We ran ωB97M-V/SMD//B3LYP-D4 with no outer waters on the aqueous conversion of [CrO2(C3H3O4)(OH)] (tetrahedral, singlet, ligand bound by 1 carboxyl O, protonated at carboxyl O) to [CrO3(C3H4O4)] (tetrahedral, singlet, ligand bound by 1 carboxyl O, protonated at carboxyl O ×2) (balanced by liquid water; ligand, in any protonation state: malonate) (remark: not checked against measurements) and found that its change in standard Gibbs free energy at 25 °C is 6.8 kJ/mol.

We ran ωB97M-V/SMD//B3LYP-D4 with 12 explicit outer waters and a learned potential's vibrations on the aqueous conversion of [Al(C9H6NO)(H2O)4]²⁺ (octahedral, singlet, ligand bound by 1 phenolic O and 1 ring N) to [Al(C9H7NO)(OH)(H2O)4]²⁺ (octahedral, singlet, ligand bound by 1 phenolic O, protonated at ring N) (balanced by liquid water; ligand, in any protonation state: 8-hydroxyquinolinate) (remark: not checked against measurements; unsure by about 10 kJ/mol) and found that its change in standard Gibbs free energy at 25 °C is 11.0 kJ/mol.

When the aqueous conversion of [Hf(HPO4)(OH)(H2O)4]⁺ (pentagonal bipyramidal, singlet, ligand bound by 2 phosphoryl O, protonated at phosphoryl O) to [Hf(H2PO4)(OH)2(H2O)4]⁺ (pentagonal bipyramidal, singlet, ligand bound by 1 phosphoryl O, protonated at phosphoryl O ×2) (balanced by liquid water; ligand, in any protonation state: phosphate) is calculated with LC-ωPBE-D3(BJ)/SMD//B3LYP-D4 with no outer waters (remark: not checked against measurements), the change in standard Gibbs free energy at 25 °C is 18.1 kJ/mol.

We ran ωB97M-V/SMD//B3LYP-D4 with no outer waters on the aqueous conversion of [Y(NH2O)(H2O)6]²⁺ (distorted dodecahedral, singlet, ligand bound by 1 O on N and 1 amine N) to [Y(NH2OH)(OH)(H2O)5]²⁺ (capped octahedral, singlet, ligand bound by 1 O on N, protonated at amine N) (balanced by liquid water; ligand, in any protonation state: hydroxylamine) (remark: not checked against measurements) and found that its change in standard Gibbs free energy at 25 °C is 6.3 kJ/mol.

When the aqueous conversion of [Ge(C6H4NO2)(OH)3(H2O)] (distorted octahedral, singlet, ligand bound by 1 carboxyl O and 1 ring N) to [Ge(C6H4NO2)(OH)3] (trigonal bipyramidal, singlet, ligand bound by 1 carboxyl O and 1 ring N) (balanced by liquid water; ligand, in any protonation state: picolinate) is calculated with ωB97M-V/SMD//B3LYP-D4 with no outer waters (remark: not checked against measurements), the change in standard Gibbs free energy at 25 °C is -11.2 kJ/mol.

We ran ωB97M-V/SMD//B3LYP-D4 with no outer waters on the aqueous conversion of [Hf(C9H6NO)(OH)3(H2O)] (distorted octahedral, singlet, ligand bound by 1 phenolic O and 1 ring N) to [Hf(C9H7NO)(OH)4(H2O)] (octahedral, singlet, ligand bound by 1 phenolic O, protonated at ring N) (balanced by liquid water; ligand, in any protonation state: 8-hydroxyquinolinate) (remark: not checked against measurements) and found that its change in standard Gibbs free energy at 25 °C is 28.6 kJ/mol.

When the aqueous conversion of [Ge(C7H5O3)(OH)3(H2O)] (trigonal bipyramidal, singlet, ligand bound by 1 carboxyl O, protonated at phenolic O) to [Ge(C7H5O3)(OH)3] (tetrahedral, singlet, ligand bound by 1 carboxyl O, protonated at phenolic O) (balanced by liquid water; ligand, in any protonation state: salicylate) is calculated with LC-ωPBE-D3(BJ)/SMD//B3LYP-D4 with no outer waters (remark: not checked against measurements), the change in standard Gibbs free energy at 25 °C is -21.7 kJ/mol.

We ran ωB97M-V/SMD//B3LYP-D4 with no outer waters on the aqueous conversion of [TiO(C3H4O3)(OH)2]²⁻ (distorted trigonal bipyramidal, singlet, ligand bound by 1 alcohol O and 1 carboxyl O) to [Ti(C3H4O3)(OH)4]²⁻ (octahedral, singlet, ligand bound by 1 alcohol O and 1 carboxyl O) (balanced by liquid water; ligand, in any protonation state: L-lactate) (remark: not checked against measurements) and found that its change in standard Gibbs free energy at 25 °C is 13.1 kJ/mol.

When the aqueous conversion of [Ca(C2HO4)(H2O)6]⁺ (dodecahedral, singlet, ligand bound by 2 carboxyl O, protonated at carboxyl O) to [Ca(C2HO4)(H2O)5]⁺ (pentagonal bipyramidal, singlet, ligand bound by 2 carboxyl O, protonated at carboxyl O) (balanced by liquid water; ligand, in any protonation state: oxalate) is calculated with r²SCAN-D4/SMD//B3LYP-D4 with no outer waters (remark: not checked against measurements), the change in standard Gibbs free energy at 25 °C is 0.7 kJ/mol.

When the aqueous conversion of [MoOF(OH)3(H2O)]⁻ (octahedral, doublet) to [MoOF(OH)3]⁻ (trigonal bipyramidal, doublet) (water in the balanced reaction taken as liquid) is calculated with ωB97M-V/SMD//B3LYP-D4 with 12 explicit outer waters and a learned potential's vibrations (remark: not checked against measurements; unsure by about 10 kJ/mol), the change in standard Gibbs free energy at 25 °C is 9.0 kJ/mol.

We ran r²SCAN-D4/SMD//B3LYP-D4 with no outer waters on the aqueous conversion of [Sn(C3H3O4)(H2O)3]⁺ (distorted seesaw, singlet, ligand bound by 1 carboxyl O, protonated at carboxyl O) to [Sn(C3H3O4)(H2O)4]⁺ (square pyramidal, singlet, ligand bound by 1 carboxyl O, protonated at carboxyl O) (balanced by liquid water; ligand, in any protonation state: malonate) (remark: not checked against measurements) and found that its change in standard Gibbs free energy at 25 °C is 3.7 kJ/mol.

We ran ωB97M-V/SMD//B3LYP-D4 with 12 explicit outer waters and a learned potential's vibrations on the aqueous conversion of [Ce(C6H4O2)2(OH)(H2O)]²⁻ (octahedral, doublet, ligand bound by 4 phenolic O) to [Ce(C6H4O2)2(OH)(H2O)]²⁻ (pentagonal pyramidal, doublet, ligand bound by 4 phenolic O) (ligand, in any protonation state: catecholate) (remark: not checked against measurements; unsure by about 10 kJ/mol) and found that its change in standard Gibbs free energy at 25 °C is 15.0 kJ/mol.

We ran PBE0-D3(BJ)/SMD//B3LYP-D4 with no outer waters on the aqueous conversion of [Cu(C3H5O3)(H2O)2] (distorted T-shaped, singlet, ligand bound by 1 carboxyl O, protonated at alcohol O) to [Cu(C3H5O3)(H2O)] (linear, singlet, ligand bound by 1 carboxyl O, protonated at alcohol O) (balanced by liquid water; ligand, in any protonation state: L-lactate) (remark: not checked against measurements) and found that its change in standard Gibbs free energy at 25 °C is -4.8 kJ/mol.

We ran ωB97M-V/SMD//B3LYP-D4 with no outer waters on the aqueous conversion of [Ta(C4H3O6)(OH)4]²⁻ (distorted octahedral, singlet, ligand bound by 1 alcohol O and 1 carboxyl O, protonated at alcohol O) to [TaO(C4H3O6)(OH)2]²⁻ (octahedral, singlet, ligand bound by 1 alcohol O and 2 carboxyl O, protonated at alcohol O) (balanced by liquid water; ligand, in any protonation state: L-tartrate) (remark: not checked against measurements) and found that its change in standard Gibbs free energy at 25 °C is -9.4 kJ/mol.

When the aqueous conversion of [MoO(C3H2O4)(H2O)3] (distorted octahedral, singlet, ligand bound by 2 carboxyl O) to [MoO(C3H2O4)(H2O)2] (square pyramidal, singlet, ligand bound by 2 carboxyl O) (balanced by liquid water; ligand, in any protonation state: malonate) is calculated with PBE0-D3(BJ)/SMD//B3LYP-D4 with no outer waters (remark: not checked against measurements), the change in standard Gibbs free energy at 25 °C is 0.4 kJ/mol.

We ran LC-ωPBE-D3(BJ)/SMD//B3LYP-D4 with no outer waters on the aqueous conversion of [TaO(C2O4)(OH)3]²⁻ (distorted octahedral, singlet, ligand bound by 2 carboxyl O) to [Ta(C2O4)(OH)5]²⁻ (pentagonal bipyramidal, singlet, ligand bound by 2 carboxyl O) (balanced by liquid water; ligand, in any protonation state: oxalate) (remark: not checked against measurements) and found that its change in standard Gibbs free energy at 25 °C is 30.7 kJ/mol.